Calculated properties

| Compound | Symmetry | Case | Functional | Density of states within about 0.2 eV of the Fermi level [states/eV per atom] |
|---|---|---|---|---|
| TaPd$_2$ | I4/mmm | (001) slab, 8.4 Å film | HSEsol | 0.733 |